Calculated properties

MACE-MPA-0 (machine-learned potential) gives orthorhombic Ni4PtFe3 in Cmmm, no. 65 a bulk modulus of 196 GPa.
PET-OMat-S (machine-learned potential) gives CoAsO4 in Imma a bulk modulus of 108 GPa.